First-principles data

compound & symmetry & system & theory & result \\
\hline
HfZr₂Cu & P4/mmm & neutral Cu-on-Zr antisite defect (CuZr), 32-atom host supercell & GGA-PBEsol & density of states N(E) averaged over approximately E_F ± 0.4 eV 0.913 states/eV per atom \\
Fe6PtNi2 & C2/m & (100) surface, 10.5 Å film & r²SCAN & work function 3.88 eV \\
SrCd₆Zn₃Ag & P6̄m2 & - & r²SCAN & crystallographic density D_x 7.532 g/cc; ⟨d_NN⟩ 2.819 Å; a 7.786 Å; cell length c 4.477 Å; average distance between Zn and its 8 nearest neighbours 2.831 Å; average distance between Ag and its 8 nearest neighbours 2.828 Å \\
Sn₂BiSbSe₅(0 1 0) & Cm & 8.8 Å thick film & GGA-PBEsol & EA 4.46 eV \\
CaLaPd₅As₂ & P4/mmm & neutral interstitial Pd (Pdᵢ), 36-atom host supercell & HSE & density of states N(E) averaged over approximately E_F ± 0.4 eV 0.270 states/eV per atom \\
Ti₂CoCu₃Al₂ & Pm & substitutional Ga impurity at the Al site (GaAl) (5-fold site), 1 out of 8 & r²SCAN & density of states N(E) averaged over approximately E_F ± 0.4 eV 0.637 states/eV per atom \\
Cs3Cl2Br & P-3m1 & (11-20) surface, 12.4 Å film & r²SCAN & EA 0.93 eV \\
PtNi₂Cu₅(1 0 0) & I4/mmm & 5.4 Å thick film & GGA-PBEsol & work function 5.04 eV \\
Li₂BeSiTe₄ & I4̄ & substitutional Co impurity at the Li site (CoLi) (site 1 of 2), 1 out of 8 & r2SCAN0 & calculated energy of the lowest unoccupied state relative to the highest occupied state 1.609 eV; total spin magnetic moment of the cell 2 μB; largest single-site spin moment (m_max) 1.971 μB \\
Ni₅Sn(1 0 0) & Cmmm & 3.7 Å thick film & PBEsol+SOC & work function 4.75 eV \\
Ta₄NbC₄(0 0 1) & I4/m & 6.7 Å thick film & HSE & calculated band gap 0.00 eV \\
HfZrV₄ & F4̄3m & neutral Zr vacancy (Vac(Zr)), 24-atom host supercell & LDA & density of states N(E) averaged over approximately E_F ± 0.4 eV 1.504 states/eV per atom \\
MoTaS₂Se₂ & P6̄m2 & - & r2SCAN+D3(BJ) & a 3.313 Å; cell length c 12.58 Å \\
SrPb3Ti4O12 & Amm2 & - & PBEsol+U & calculated largest eigenvalue gap in the neighborhood of the Fermi level 2.334 eV; calculated energy of the lowest unoccupied state relative to the highest occupied state 2.334 eV \\
GaSiO₃ & P3̄1m & - & HSE & a 4.653 Å; cell length c 6.105 Å; crystallographic density D_x 4.230 g/cc; ⟨d_NN⟩ 1.800 Å; minimum interatomic distance 1.773 Å \\
Co₃CuAl₄ & P4/mmm & - & r²SCAN & density of states N(E) averaged over approximately E_F ± 0.2 eV 0.341 states/eV per atom \\